At the MACE-MPA-0 (machine-learned potential) level, CaCdPH (P63mc) shows a wavenumber of the lowest-lying optical phonon at the Brillouin zone centre (negative if imaginary) of 66.22 cm^-1. According to PET-OMat-S (machine-learned potential), Pb<sub>8</sub>PtCo (C222) has a wavenumber of the lowest-lying optical phonon at the Brillouin zone centre (negative if imaginary) of 26.71 cm^-1.